DFT results

4H-SiC (#186), complex formed by a Sc atom occupying a Si lattice site and a Mg atom occupying a Si lattice site, 4H polytype, charge 0, spin 3/2, on the hexagonal site of Si and the quasi-cubic site of Si, about Cs symmetry, nucleus: Si with 4 C at 1.82 to 1.88 Å, 3.95 Å from the atom with the most spin, mean of 2 alike
functional: HSE06
remark: the ground state is unsure; the isotropic part lacks core polarization
²⁹Si isotropic hyperfine coupling constant: 9.12 MHz
²⁹Si anisotropic hyperfine parameter b (with A∥ = a + 2b): -0.56 MHz